Calculated properties

Compound, Space group, System, Functional, Remark, Highest Γ-point phonon frequency [1/cm]
Ga₂ZnGeN₄, I4̄, -, PBEsol, without LO-TO splitting, 699
MgY₂GeO₆, R3̄, -, PET-OMat-S (machine-learned potential), without LO-TO splitting, 678
Mn₂IrGe, P4/mmm, -, HSE03, without LO-TO splitting, 275
W₃Ir, Pm3̄n, keeping the Cr₃Ir lattice, SevenNet-0 (machine-learned potential), without LO-TO splitting, 304